Crystal; Space group; Method; Result
La3NiSb6; C2/m; DFT (r2SCAN); "theoretical density 6.96 g cm⁻³; energy above the convex hull of competing phases 43 meV/atom; E_coh 4.11 eV/atom; Fermi-level density of states 0.47 per eV per atom"
hexagonal lanthanum palladium phosphide LaPdP; P6_3/mmc; DFT (r2SCAN); "theoretical density 7.24 g cm⁻³; E_coh 5.25 eV/atom; Fermi-level density of states 0.16 per eV per atom"
monoclinic lithium cobalt iron oxide LiCoFeO3; C2/m; r2SCAN+U; theoretical density 5.10 g cm⁻³
orthorhombic potassium osmium arsenide K2OsAs2; Ibam; DFT (r2SCAN); "theoretical density 4.76 g cm⁻³; E_coh 3.46 eV/atom; Fermi-level density of states 0.517 per eV per atom"